HfZr2NbO8 (space group No. 82), -1% uniaxial strain along [001] by DFT (LDA) (remark: doubtful) => electronic density of states near the Fermi level (within about 0.4 eV) 0.329 states/eV per atom